r²SCAN-D4//PBE0-D3(BJ) predicts that the gas-phase reaction BH3(PMe3) → BH3 + PMe3 (remark: this method missed its lab check) has a bond dissociation enthalpy at 298 K of 184.7 kJ/mol.
ωB97M(2)//PBE0-D3(BJ) gives the gas-phase reaction AsH2(SH) → AsH2 + SH (remark: not checked against measurements) a bond dissociation enthalpy at 298 K of 255.8 kJ/mol.
PBE0-D3(BJ) predicts that the gas-phase reaction GaMeF2 → GaMeF + F (remark: not checked against measurements) has a bond dissociation enthalpy at 298 K of 519.2 kJ/mol and a reaction entropy at 298 K and 1 bar of 139 J/(mol K).
r²SCAN-D4//PBE0-D3(BJ) predicts that the gas-phase reaction GaH2(OEt) → GaH(OEt) + H (remark: not checked against measurements) has a bond dissociation enthalpy at 298 K of 320.3 kJ/mol.